## Si vacancy with added 2 H near the interface of SiO2 on the polar faces of 4H-SiC, 0.7 Å into the 4H-SiC from interface 1, the Si face, (0001), of 4H-SiC against SiO2
r2SCAN results
remark: one site in one model; a broken-symmetry spin state; the same calculation in HSE06 missed its lab check
trap energy ET − EV for the 0/-1 transition, with EV of 4H-SiC: 0.87 eV